crystal, symmetry, case, theory, remark, result
gas-phase reaction InH2(NCO) → InH2 + NCO, -, -, a collision-limit estimate on ωB97M-V//PBE0-D3(BJ), not checked against measurements, log10 of the upper limit to the high-pressure-limit rate constant (s⁻¹) at 200 °C -26.1; log10 of the upper limit to the high-pressure-limit rate constant (s⁻¹) at 300 °C -18.5; log10 of the upper limit to the high-pressure-limit rate constant (s⁻¹) at 400 °C -13.2
a-In–Ga–Zn–O with cation ratio In:Ga:Zn = 1:1:4, -, "O atom (bonded to 2 In and 2 Zn at 1.96 to 2.13 Å), sample 1, generated by quenching, no defect introduced", r2SCAN with semicore states, "such values missed their lab check; a learned potential made the glass; the sign means little, as η is near 1", ¹⁷O C_Q 2.88 MHz
the reaction SiHN(CH3)2* → N(CH3)2* + SiH* on Si/Ti-terminated C54-TiSi2(131) (axes a < b < c), -, -, r2SCAN+rVV10//rev-vdW-DF2, not checked against measurements, reaction energy for separately adsorbed reactants and products 0.25 eV
an isolated pair of neutral Si and V atoms, -, "lowest electronic state found, spin-unrestricted", scalar-relativistic ωB97M-V, unlike r2SCAN's, excess of α over β electrons at an interatomic distance of 0.35 Å 1
α-Al2O3, -, "N_O defect, charge state -1, free-carrier scattering neglected, defect concentration 1 × 10²⁰ cm⁻³, T = 300 K, RTA", r2SCAN + T-matrix and Boltzmann transport, this method missed its lab check on dopants that give free carriers; the defect's scattering is probably a little low, phonon frequency f_50 at 50% of the accumulated κph 4.8 THz; phonon mean free path at 50% cumulative thermal conductivity 56 nm
α-cristobalite SiO2(101) with 4.9 single silanols per nm², -, "surface O atom (bonded to H and Si, and to Ru of the adsorbate; level with the adsorbate-free surface's top heavy atom) beside the adsorbed product of the step O-H* + RuCp2 → O-Ru(C5H5)* + CpH, coverage 0.61 per nm²", r2SCAN ΔSCF on r2SCAN+rVV10 geometries, "its lab check passed, but had no case like this; the product may have lower forms", O 1s core-electron binding energy (CEBE) from the adsorbate-free substrate's vacuum level on a scale anchored to one measured line 539.25 eV; O 1s relative binding energy (substrate line set to zero) 1.28 eV; initial-state O 1s chemical shift referenced to the substrate signal 1.17 eV; final-state term of ΔEB(O 1s) relative to the substrate peak 0.11 eV
the gas-phase dissociation PtOF2 → PtOF + F, -, -, PBE0-D3(BJ)//ωB97X-D3(BJ), not checked against measurements; a ground state's spin is unsure, energy required to break the bond at T = 0 K 2.60 eV
2H-MoS2, P6_3/mmc, Mg_Mo defect, r2SCAN+rVV10 with HSE06 band edges, -, highest stable charge state 0.00 e; minimum stable charge q_min -2 e
vapor-phase Mo(CO)2 splitting into neutral Mo(CO) and CO fragments, -, -, r2SCAN-D4//ωB97X-D3(BJ), not checked against measurements; a ground state's spin is unsure, energy required to break the bond at T = 0 K 2.01 eV
a-InGaZnO4, -, "O atom (bonded to 1 In, 1 Ga and 1 Zn at 1.83 to 2.17 Å), sample 1, generated by quenching, no defect introduced", r2SCAN with semicore states, such values missed their lab check; a learned potential made the glass, ¹⁷O C_Q 5.60 MHz
a Si dangling bond (backed by two Ge and one Si) near the interface of HfO2/SiO2 on Si0.75Ge0.25(001) strained to Si, -, "0.6 Å into the Si0.75Ge0.25 from interface 4, the lower (001) face of Si0.75Ge0.25 against SiO2, total charge 0, reaction: Si• + HF → Si-F + H", HSE06, "one path at one site in one model; the released atom ends up bonded, not free; not checked against measurements", reaction energy (negative = exothermic) 0.02 eV
Zr5CSb3, P63/mcm, r2SCAN structure, r2SCAN, -, vF (Fermi-surface average) 2.58 ×10⁵ m/s
polar orthorhombic (Pca21) ZrO2 with Sn on 3.12% of the cation sites, -, "stress-free, one quasi-random Zr31SnO64 cell, uniform polarization reversal through the tetragonal structure", PBEsol, not checked against measurements, "ferroelectric switching barrier 39.2 meV per formula unit; energy offset of the reversed-polarization state from the starting state, without dopant migration 0.0 meV per formula unit; switched charge density along c divided by two (Ps) 53.4 μC/cm²"
YAG (Y3Al5O12), Ia-3d, "interstitial Mo, with the pure elements as reservoirs", HSE06, a lower state may be missing; a hybrid suits this metal reservoir poorly; not checked against measurements, energy of formation for net charge +1 with the electron chemical potential at the VBM 4.49 eV; energy of formation for net charge 0 with the electron chemical potential at the VBM 9.73 eV
a-In2O3, -, "In atom (bonded to 5 O; 2.58 Å from the defect) at interstitial H (charge -1; as H on metal; nearest metals In at 1.9 Å, In at 1.9 Å, In at 2.6 Å, In at 2.6 Å and In at 3.8 Å)", LAK on r2SCAN geometries, "such values missed their lab check, which had only other elements; a learned potential made the glass; usually not the lowest form at this charge", QCC C_Q for In-115 192 MHz
gas-phase ion-pair formation e⁻ + GaMeEt → GaMe⁺ + C2H5⁻ + e⁻, -, -, B2GP-PLYP-D3(BJ)//ωB97X-D3(BJ), not checked against measurements, thermochemical threshold Eth(0 K) 9.30 eV
gaseous CI2, -, name: diiodomethylene, ωB97M-V//ωB97X-D3(BJ), -, energy of the optimised cation relative to the vertically ionised molecule -0.66 eV; energy of the relaxed anion relative to the anion at the neutral geometry -0.30 eV
interstitial O in amorphous In-Ga-Zn oxide (In:Ga:Zn = 3:2:1), -, "at a site where it rests at charge 0 as a peroxide ion, with O bonded to In at 2.15 Å, Zn at 2.17 Å, In at 2.55 Å, and O bonded to Ga at 1.88 Å, Zn at 2.19 Å", DD-PBE0, "a learned potential made the glass; not checked against measurements, and a related check on crystals missed; one site in one model", (0/2-) level's depth below the conduction band minimum 1.18 eV; (0/2-) level relative to the valence band maximum 2.08 eV
a-In–Ga–Zn–O with cation ratio In:Ga:Zn = 1:3:2, -, "In atom (bonded to 6 O; 2.37 Å from the defect) at an O vacancy holding one H (charge +1; as H on metal; the missing O was bonded to 1 In and 3 Ga; nearest metals Ga at 1.6 Å, Ga at 2.3 Å, In at 2.4 Å, Ga at 2.5 Å and Ga at 3.1 Å)", HSE06 on r2SCAN geometries, "such values missed their lab check, which had only other elements; a learned potential made the glass; the sign means little, as η is near 1", QCC C_Q for In-115 -162 MHz
zinc-blende AlP, -, "As_Al defect, defect conc. 1E20/cm³, charge 0", r2SCAN + T-matrix and Boltzmann transport, this method missed its lab check, average defect scattering rate of 1 THz phonons from the force-constant difference alone 1.0 ns⁻¹; average defect scattering rate of 1.5 THz phonons from the force-constant difference alone 6.7 ns⁻¹; average defect scattering rate of 2 THz phonons from the force-constant difference alone 35 ns⁻¹; average defect scattering rate of 3 THz phonons from the force-constant difference alone 260 ns⁻¹; average defect scattering rate of 4 THz phonons from the force-constant difference alone 110 ns⁻¹; average defect scattering rate of 6 THz phonons from the force-constant difference alone 47 ns⁻¹
"(Mg, F) co-doped rutile TiO2 with 1 Mg replacing Ti and 2 F replacing O in 16 formula units", -, "most stable of the configurations tested, unstressed, monoclinic Cm", PBEsol, not checked against measurements, "softest optical mode frequency at Γ (48 atoms per cell, LO-TO splitting not included) 37 cm⁻¹; ω_max(Γ) (optical modes, 48-atom cell, no LO-TO splitting) 809 cm⁻¹"
GaCl⁻ formation through loss of neutral AsH3 in DEA to gaseous GaCl(AsH3), -, -, PBE0-D3(BJ)//ωB97X-D3(BJ), not checked against measurements, thermochemical threshold Eth(0 K) -0.12 eV
CH2N* → HCN* + H* on the Si-terminated (10-11) surface of hexagonal MoSi2, -, -, rev-vdW-DF2, this method missed its lab check, activation energy (Ea) relative to the adsorbed reactant state 0.77 eV
reaction Mo((CH3)3CN)2Cl2(g) → Mo(s) + 2 CH3C(CH2)CH3(g) + N2(g) + 2 HCl(g), -, -, ωB97M-V with measured sublimation enthalpies, this method missed its lab check, ΔHr at 298 K 0.80 eV
gaseous toluene, -, -, r2SCAN-D4//ωB97X-D3(BJ), -, adiabatic IP 8.52 eV
C dangling bond with three Si neighbors and an added H atom near the polar 4H-SiC/SiO2 interface in model 2, -, "distance from interface 2 1.0 Å, within 4H-SiC, (000-1) C-face in contact with SiO2", r2SCAN, one site in one model; a lower structure may be missing; the same calculation in HSE06 missed its lab check, "dissociation energy for release of a free H atom, defect charge q = 0 in both initial and final states 4.32 eV; E_bind relative to an isolated H atom (Fermi energy at the 4H-SiC VBM, positive for exothermic binding) 4.32 eV; binding energy relative to an isolated H atom with the Fermi level at midgap of 4H-SiC (positive = bound) 4.23 eV; energy released on binding a free H atom with the Fermi level at the bottom of the 4H-SiC conduction band 2.93 eV"
Ti8C5 (titanium carbide), R-3m, -, rev-vdW-DF2, -, volume per atom 12.3 Å³ per atom
a shorted capacitor of tetragonal (P4mm) PbTiO3 (001) between Pt(001) electrodes, -, "21 cation planes thick, ending in TiO2, fcc Pt strained to fit the film, abrupt single-domain model", RPBE on r2SCAN+rVV10 geometries, the same calculation in HSE06 missed its lab check; a band edge may be pinned at the Fermi level, conduction-band offset from the electrode Fermi level (P away from the interface) 0.74 eV; electron injection barrier at the electrode to which the polarization points 0.28 eV; hole SBH at the interface on the tail side of the polarization vector 1.03 eV; p-type SBH (polarization into the interface) 1.49 eV
surface reaction BO(ads) → B(ads) + O(ads) on Al/Ni-terminated NiAl(110), -, -, rev-vdW-DF2, "this method missed its lab check; the barrier may be too low, as DFT didn't follow the whole path", activation energy (Ea) relative to the adsorbed reactant state 1.43 eV
diamond cubic Si, -, "Cu_Si defect, charge 0, spin 1/2, about Cs symmetry, nucleus: Si with 4 Si at 2.34 to 2.36 Å, 2.34 Å from the atom with the most spin, mean of 2 alike", r2SCAN on HSE06 geometries, not the lowest state that a search found; not HSE06's ground state; may be spin-contaminated; sensitive to the k-mesh; the isotropic part lacks core polarization, isotropic ²⁹Si hyperfine parameter A_iso -12.0 MHz; silicon-29 dipolar hyperfine coupling constant (A∥ − A_iso)/2 -4.13 MHz
"SiOCN (amorphous, 11 at% H, model formula Si40O40N18C10H14)", -, "one CO molecule, at one cell's bottleneck, in a ring of 9 Si, 2 C, 4 N and 3 O atoms, centred 1.94 Å from the nearest atom of the undisturbed glass, closest contact C to H 2.32 Å", transition-state theory on r2SCAN+rVV10, "not checked against measurements; the glass is a bond-switching model; for the intact gas, which may also react with the glass; uncertain by an order of magnitude or more; a real film may be far more permeable", log10 of that cell's dilute-gas permeability in mol/(m s Pa) at 25 °C -32.8; log10 of that cell's dilute-gas permeability in mol/(m s Pa) at 200 °C -26.4; log10 of that cell's dilute-gas permeability in mol/(m s Pa) at 400 °C -23.1
rhombohedral LiNbO3, R3c, Ru_Nb defect, r2SCAN with HSE06 band edges, less sure for a partly filled d or f shell; the host's gap is unsure, (2-/3-) level relative to the valence band maximum 3.91 eV; (2-/3-) level's depth below the conduction band minimum 1.12 eV